Computed values

## TiN (titanium mononitride), (001)-oriented surface, film thickness 4.2 Å
SevenNet-l3i5 (machine-learned potential) results
surface energy per unit area: 1.28 J m⁻²